Simulation summary

With r2SCAN on HSE06 geometries, we obtain for the $\mathrm{Mg_{Hf}}$-$\mathrm{W_{Hf}}$ associate in monoclinic hafnium oxide (charge +1, spin 1/2, about C1 symmetry, nucleus: O with 1 Mg at 2.01 Å and 2 Hf at 2.01 to 2.05 Å, 2.75 Å from the atom with the most spin) (remark: this charge is never the stable one) a nuclear quadrupole coupling constant of ¹⁷O of 0.98 MHz and a local spin population from Voronoi analysis of 0.047 electrons.